DFT-PBEsol gives AlGa4N3As2 (space group P1, triclinic) (remark: doubtful) a static εr of 14.8.
r2SCAN+D3(BJ) gives the ordered Zr0.5Ti0.5Si2(100) surface (space group Pmma, orthorhombic) (slab thickness = 5.4 Å) a surface energy per unit area of 2.06 J m-2.